Calculated properties

Sb(0001)/ZrO2-terminated cubic perovskite-type BaZrO3(001) stack
functional: r2SCAN+rVV10
remark: this method failed a lab check: a work of adhesion's change between two substrates
Young's contact angle: 50 deg

Be(0001)/Y-terminated aluminium diboride-type YB2(0001) stack
functional: r2SCAN+rVV10
Young's contact angle: 49 deg